1. Ga4SiGe3Te4 in Cm: r²SCAN+rVV10 (remark: doubtful) electron band mass 0.23 m_0